First-principles data

Formula & Space group & System & Method & Result \\
\hline
ordered Hf0.5Zr0.5STe & Pm & - & PBE+D3(BJ) & mean Te–neighbor distance (3 nearest neighbors) 2.896 Å \\
PdNiTe2Se2 & P2/m & 1/1 superlattice & GGA-PBEsol & mean Te–neighbor distance (3 nearest neighbors) 2.619 Å; mean Se–neighbor distance (3 nearest neighbors) 2.482 Å \\